First-principles data

According to optB88-vdW//rev-vdW-DF2, Al(CH$_3$CH(CH$_2$)CH$_3$)3* + CuI* → Al(CH$_3$CH(CH$_2$)CH$_3$)3I* + Cu* on the Al/Cu-terminated (101) surface of θ-CuAl$_2$ (remark: the same calculation in rev-vdW-DF2 missed its lab check; only an estimate, as no saddle converged) has an activation barrier from the separately adsorbed reactants of 0.29 eV. At the r2SCAN+rVV10//rev-vdW-DF2 level, the reaction Ir(cod)(Cp)* + O* → Ir(Cp)* + cyclo[CH(O)CH2CH2CHCHCH2CH2CH]* on Ir(100) (cod: 1,5-cyclooctadiene) (remark: the same calculation in rev-vdW-DF2 missed its lab check; the path may rise further; only an estimate, as no saddle converged) shows an activation barrier from the separately adsorbed reactants of 2.14 eV.